DFT results

orthorhombic Ni3Sb, a < b setting by RPBE + Boltzmann transport (remark: the same calculation in r2SCAN missed its lab check) => ρ_ph along the a axis at 373 K 13.8 μΩ·cm, phonon-limited electrical resistivity along b at 373 K 25.4 μΩ·cm, electrical resistivity due to phonon scattering at 373 K, current along c 18.8 μΩ·cm, direction-averaged phonon-limited resistivity at 373 K 18.2 μΩ·cm